DFT results

reaction Al(N(CH3)2)2(Me-amd)* → Al(N(CH3)2)(Me-amd)* + N(CH3)2* on Al-terminated Ni2Al3(10-11), Me-amd: N,N'-dimethylacetamidinate | RPBE//rev-vdW-DF2 (remark: this method puts whole depositions too far uphill) | ΔE_r (each adsorbed species calculated separately): -0.87 eV
single-silanol-terminated (101) surface of α-cristobalite SiO2 with a hydroxyl density of 4.9 nm⁻², etch step (*O)2TiF2 + HF(g) + H2O(g) → (*O)TiF3 + *OH + H2O(g) (HF breaking the Ti-O back bond, with H2O as the proton's relay; once the site has reacted with 1 HF; Ti in place of the reacting Si atom; the site also has a dative bond to *OH), 1.63 nm² cell | HSE06-D3(BJ)//r2SCAN+rVV10 (remark: not checked against measurements; the path runs on past a lower adduct) | ΔE (separated reactants → separated products): -0.34 eV | reaction energy before product desorption (relative to isolated reactants): -0.80 eV | desorption energy of the gas-phase product: 0.46 eV
the reaction TaCp(CO)4* + H* → Ta(CO)4* + CpH* on N-terminated ε-TaN(10-11) | optB88-vdW//rev-vdW-DF2 (remark: this method puts whole depositions too far uphill) | ΔE_r (each adsorbed species calculated separately): -1.23 eV
fluorinated β-Ga2O3(010) with 11.6 F/nm², ligand transfer F* + CH3COCl → Cl* + CH3COF, which hands Cl to a top Ga atom (originally bonded to 3 F and 2 O), 1.37 nm² cell | ωB97M-V//r2SCAN+rVV10 (remark: not checked against measurements; the ligand ends on another atom; the surface is metastable, as it has a lower form) | ΔE_rxn (separated reactants → separated products): -0.60 eV
phosphosilicate glass with one P to eight Si (modelled as Si32P4O74), reaction P=O + HCl → P(Cl)-OH of one molecule with one P=O bond, at one 1.45 Å bond picked as typical, with the attacked P bonded to O at 1.45, O at 1.57, O at 1.58 and O at 1.58 Å, and the double bond's O to 1 P | rev-vdW-DF2 on r2SCAN+rVV10 geometries (remark: the same calculation in r2SCAN+rVV10 missed its lab check on reaction energies; the glass is a bond-switching model) | energy of reaction from the separated gas molecule and glass, negative when energetically favored: 0.82 eV
Si2H6(ads) → SiH3SiH2(ads) + H(ads) on Si-terminated Mo3Si(110), N(CH3)2-precovered at 3.7 nm⁻², 1.35 nm² cell | optB88-vdW//rev-vdW-DF2 (remark: not checked against measurements; the layer rearranges into a higher form than its reference, and a lower one may exist; an adsorbate has partly split; an adsorbed state may be short-lived; the search may have missed a lower arrangement of the layer) | ΔE_r (each adsorbed species calculated separately): -0.18 eV
GaAs(110) with OH singly bound to each top Ga and H singly bound to each top As, etch step *Ga + *AsH2 + HBr(g) → *Ga-Br + AsH3(g) (HBr turning AsH2 into AsH3; once the site has reacted with 1 HBr), 1.35 nm² cell | HSE06-D3(BJ)//r2SCAN+rVV10 (remark: not checked against measurements; other bonds change too; the surface is metastable, as it has a lower form) | overall reaction energy at the most favorable site found, separated reactants to separated products: -0.27 eV
non-crystalline ZrO2, reaction Zr-O + HBr → Zr-Br + H-O of one molecule with one Zr-O bond, mean over 3 typical bonds | rev-vdW-DF2 on r2SCAN+rVV10 geometries (remark: the same calculation in r2SCAN+rVV10 missed its lab check on reaction energies; a learned potential made the glass; the search is unsure in glasses with a metal; many such bonds gave no path; at some sites the attacked bond doesn't fully break; at some sites it includes a lasting rearrangement of the glass) | energy of reaction from the separated gas molecule and glass, negative when energetically favored: 1.93 eV
reaction Hf(CH3O)(MeCp)2(CH3)* → Hf(CH3O)(MeCp)2(CH2)* + H* on Hf/N-terminated HfN(100) | optB88-vdW//rev-vdW-DF2 (remark: this method puts whole depositions too far uphill) | ΔE_r (each adsorbed species calculated separately): -0.06 eV
Si(100)-(2×1), with one I on each dimer atom, etch step (*Si)2(*SiI)SiI + F2(g) → (*Si)2SiIF + *SiIF (F2 breaking the Si-Si dimer bond), 1.18 nm² cell | r2SCAN+rVV10 (remark: not checked against measurements; a ligand bridges two atoms, which the equation doesn't show; includes the strain of a crowded layer) | relative energy of the product (separated reactants = 0): -6.02 eV
Si0.5Ge0.5(100)-(2×1), with one Cl on each dimer atom, etch step (*Ge)2(*SiCl)GeCl → the surface without it + GeCl2(g) (GeCl2 leaving, with its neighbour's Cl), at a site where one Ge atom starts bonded to Cl at 2.16, Ge at 2.44, Ge at 2.45, Si at 2.47 Å, 1.22 nm² cell | r2SCAN+rVV10 (remark: this method missed its lab check on desorption; for the first to leave a perfect terrace; one random arrangement of the alloy) | reaction energy to the separated products: 4.74 eV
the reaction CH3* + O* → CH2* + OH* on Ir(100) | rev-vdW-DF2 (remark: not checked against measurements) | ΔE_r (each adsorbed species calculated separately): -0.43 eV